{"formula": "CaAuCd", "sg": "Pnma, orthorhombic", "xc": "DFT (r2SCAN)", "spectral extent of optical hyperbolicity [eV]": 0.00, "average interband contribution to Im(ε) in the 800–2500 nm range": 35}
{"formula": "Cu5AlGe", "sg": "P4/mmm, tetragonal", "xc": "DFT (r2SCAN)", "spectral extent of optical hyperbolicity [eV]": 0.00, "average interband contribution to Im(ε) in the 800–2500 nm range": 21}
{"formula": "Ca2IrPt3Sn4", "sg": "P-4m2", "xc": "DFT (r2SCAN)", "spectral extent of optical hyperbolicity [eV]": 0.00, "average interband contribution to Im(ε) in the 800–2500 nm range": 36}
{"formula": "CaMg4Au5", "sg": "P4/mmm", "xc": "DFT (r2SCAN)", "spectral extent of optical hyperbolicity [eV]": 0.00, "average interband contribution to Im(ε) in the 800–2500 nm range": 35}
{"formula": "Y4CoAu3", "sg": "P4/mmm, tetragonal", "xc": "DFT (r2SCAN)", "spectral extent of optical hyperbolicity [eV]": 0.00, "average interband contribution to Im(ε) in the 800–2500 nm range": 27}
{"formula": "Mg4Pd2PtAg", "sg": "R-3m, rhombohedral", "xc": "DFT (r2SCAN)", "spectral extent of optical hyperbolicity [eV]": 0.00, "average interband contribution to Im(ε) in the 800–2500 nm range": 27}
{"formula": "ThInH", "sg": "Cmcm, orthorhombic", "xc": "DFT (r2SCAN)", "spectral extent of optical hyperbolicity [eV]": 0.00, "average interband contribution to Im(ε) in the 800–2500 nm range": 37}
{"formula": "La3Au4Si2", "sg": "C2/m, monoclinic", "xc": "DFT (r2SCAN)", "spectral extent of optical hyperbolicity [eV]": 0.00, "average interband contribution to Im(ε) in the 800–2500 nm range": 32}